DFT results

When Rh$_{2}$TcW in No. 123 is calculated with r2SCAN, the heat of formation is -0.18 eV/atom.
We ran r2SCAN on IrRhB$_{2}$ in No. 187 and found that its room-temperature resistivity is 7.2 micro-ohm cm.
We ran r2SCAN+rVV10 on KLiO in P213 and found that its volume is 13.4 Å³/atom.
When RuMgB in No. 70 is calculated with r2SCAN, the net spin moment is 0.00 Bohr magnetons per atom.